Compound & Space group & Case & Method & Remark & Generalized coordinate change ΔQ, charge states -2/-3 [amu^½ Å] & Largest atomic displacement between the -2 and -3 charge states [angstrom] \\
\hline
monoclinic HfO2 & P21/c, #14 & W_{Hf}, total spin moment of 2 μB in the -2 charge state and 1 μB in the -3 charge state, with a metastable structure in the -2 charge state & HISS & one charge is never the lowest (negative U); the same atoms are lower as another defect & 9.09 & 1.24 \\